First-principles data

Calculations on MgAgGaSe3 [Cm] with GGA-PBEsol yield an elastic-constant Debye temperature TD of 201.5 K.

With MACE-MPA-0 (machine-learned potential), we obtain for TiRuPtCu [Pmmm] a cell volume per atom of 14 A^3/atom.

Calculations on cubic CsGeBr3 with r2SCAN meta-GGA yield a maximum zone-centre phonon frequency ω_max of the modelled cell of 159.8 cm⁻¹.

With r2SCAN meta-GGA, we obtain for Mg2Co3Ga [R-3m, #166] (+1% biaxial strain in the (0001) plane) a near-Fermi-level density of states (DOS, window half-width ≈ 0.2 eV) of 0.343 states/eV per atom, a DOS spin polarization near EF of -22.11 %, a largest on-site spin moment of 1.615 μ_B, a strain-induced change in total energy of 2.462 meV/atom and a mean in-plane stress σ∥ (positive = tensile) of 2.700 GPa.